Compound, Space group, Theory, Volume [Å³/atom]
BiLiOTe, "P3m1, trigonal", vdW-DF3-opt2, 21.8